Simulation summary

Calculations on Mn migration by the interstitial mechanism in GaP (zinc-blende, charge +2, unpaired electrons: 5) with HSE06 hybrid DFT yield a 3D migration barrier of 0.97 eV.